At the DFT-PBEsol level, TiRu2CN2 (No. 139) shows a density of electronic states g(E) within roughly 0.2 eV on either side of the Fermi level of 1.043 states/eV per atom. At the SCAN+rVV10 level, Ca2Zn2Al (Immm) shows a density of electronic states g(E) within roughly 0.2 eV on either side of the Fermi level of 0.432 states/eV per atom. At the DFT (r2SCAN) level, A15 PtV3 (No. 223) (uniaxial [110] strain of +1.5%, laterally clamped) shows a density of electronic states g(E) within roughly 0.2 eV on either side of the Fermi level of 1.384 states/eV per atom, an energy difference ΔE with respect to the unstrained lattice of 3.537 meV atom⁻¹ and a uniaxial tensile stress (negative in compression) of 5.362 GPa. At the DFT (LDA) level, GaInZr4 (No. 97) shows a density of electronic states g(E) within roughly 0.2 eV on either side of the Fermi level of 1.039 states/eV per atom. At the hybrid DFT (HSE06) level, PtHfZr (No. 129) shows a density of electronic states g(E) within roughly 0.2 eV on either side of the Fermi level of 0.414 states/eV per atom, a G_VRH of 64.19 GPa, an isotropic Young's modulus in the Voigt–Reuss–Hill (VRH) scheme of 168.9 GPa, an elastic tensor component C11 of 255.3 GPa, an elastic tensor component C12 of 109.1 GPa and an elastic tensor component C13 of 124.8 GPa. At the SCAN+rVV10 level, TiSe2 (No. 186) shows a density of electronic states g(E) within roughly 0.2 eV on either side of the Fermi level of 0.260 states/eV per atom. At the WC level, Ru2BaBP (No. 107) shows a density of electronic states g(E) within roughly 0.2 eV on either side of the Fermi level of 0.234 states/eV per atom. At the OFR2 level, NiFeMn2 (No. 25) (4 GPa) shows a density of electronic states g(E) within roughly 0.2 eV on either side of the Fermi level of 1.106 states/eV per atom and an average electron speed at the Fermi level of 2.242 10⁵ m/s.